DFT-HSE06 run on In4NPAs2 in P3m1, #156 finished: elastic Debye temperature = 261.3 K
DFT-r2SCAN run on BeCdZn3Se5 in Imm2, #44 finished: electron effective mass = 0.15 m_e
AM05 run on Bi2Ge2O7 in C2/m, #12, at 12 gigapascals finished: mean electronic relative permittivity = 5.189, long-wavelength refractive index (mean over directions) = 2.278
DFT-PBEsol run on Na2SrMgBi2 in P-4m2 (remark: without LO-TO splitting) finished: highest zone-center phonon = 187 cm-1